Computed values

Crystal; Space group; Theory; Mean Bader basin volume (Tl) [Å³]; Mean Bader basin volume (Tc) [Å³]; Mean Bader basin volume (F) [Å³]
monoclinic Tl2TcF7; #15; r2SCAN meta-GGA; 28.5; 8.9; 13.8